Formula, Space group, Theory, Remark, Mixing enthalpy with respect to P4/mmm MgAg2Zn and P4/mmm MgPd2Zn [meV/atom]
Mg2Ag3PdZn2 intermetallic, "Fmmm, No. 69", r2SCAN, doubtful: the cell and its end members may not have kept one structure, 15.16